DFT results

| Crystal | Symmetry | Theory | Remark | Mixing energy relative to PbSe and GeSe in the P63/mmc structure [meV atom⁻¹] |
|---|---|---|---|---|
| Pb5GeSe6 | P-62m | HSE | doubtful: the cell and its end members may not have kept one structure | 14.45 |